1. Tl2MnFCl3 (space group Immm): r2SCAN+rVV10 (remark: not the ground state) mean electron mass 0.43 m_e
2. C10H22MnN4O16P4 (space group P-1), under an applied pressure of 2.5 GPa: PBEsol+DMFT largest lasting moment of a d shell in the paramagnet 4.854 μB, largest instantaneous moment of a d shell 4.868 μB
3. Au8Zn2In (space group C2/m): MACE-MPA-0 (machine-learned potential) energy of formation -0.14 eV/atom
4. TaCoCu4 (space group F-43m): EAM (force field) volume 12.6 Å³/atom